Simulation summary

compound  symmetry  system  method  mean nearest-neighbour distance [Å]  ⟨d⟩ from the Br site to its 3 NNs [Å]
Rb4PBr  P-6m2  on the lattice of Rb4PCl  PBEsol  3.325  3.281